Calculated properties

Q: What does RPBE give for the B1 LaTe (001) surface (16.2 Å film)?
A: The work function is 2.9 eV.

Task: estimate the PBEsol result for Bi substituting for Se in Ge4SSeTe2 (space group Pm) (1 in 4).
Answer: substitution energy 1.1 eV

Q: What does r2SCAN+SOC give for N_i⁰ in hexagonal LuThAl6 (space group P-6m2, no. 187) (24-atom cell)?
A: The density of states within about 0.4 eV of the Fermi level is 0.363 states/eV per atom.

Task: estimate the PBEsol result for a free-standing 2D crystal of trigonal Ge2SbAlSe5 (space group P3m1, no. 156) (2 layers).
Answer: computed band gap 0.0 eV